First-principles data

With r2SCAN+rVV10, we obtain for the band of the Si-O stretch of OH bonded to Si (mixed with the motion of the slab's own bonds; 2 modes per cell) at the reacting site after the step O-MoCl4* + SiH4 → O-MoHCl3* + SiH3Cl (earlier: MoCl5 binds at O-H and loses Cl as HCl) on α-cristobalite SiO2(101) surface with 4.9 single silanol groups per nm² (1.6 nm² cell) (remark: such values missed their lab check in r2SCAN+rVV10; noisy force constants; the product may have lower forms) a lowest harmonic frequency in the band of 951 1/cm and a ν̃_harm of the band's highest-wavenumber component of 965 1/cm.
Calculations on the band of the O-H stretch of hydrogen-bonded OH bonded to two Al (2 modes per cell) at the reacting site before the step O-H* + (O)2MoF4* → (O)3MoF3* + HF (earlier: MoF6 binds at O-H and loses F as HF, then the grafted group loses F as HF to another O-H) on α-Al2O3(0001) (hydroxylated, bridging OH: 15.3 nm⁻²) (1.4 nm² cell) with r2SCAN+rVV10 (remark: such values missed their lab check in r2SCAN+rVV10) yield a lowest harmonic frequency in the band of 3646 1/cm, a ν̃_harm of the band's highest-wavenumber component of 3661 1/cm, a harmonic wavenumber for polarization perpendicular to the surface of 3661 1/cm and an infrared absorption wavenumber (harmonic approx., in-plane field) of 3652 1/cm.
With r2SCAN+rVV10, we obtain for the band of the antisymmetric Ge-Cl stretch of Cl bonded to Ge (2 modes per cell) at the reacting site after the step GeCl4(g) → GeCl3* + Cl* (at two bonded surface atoms (bare Si and bare Si)) on otherwise H-passivated (110) surface of Si (1.3 nm² cell) (remark: the product may have lower forms) a lowest harmonic frequency in the band of 393 1/cm and a ν̃_harm of the band's highest-wavenumber component of 401 1/cm.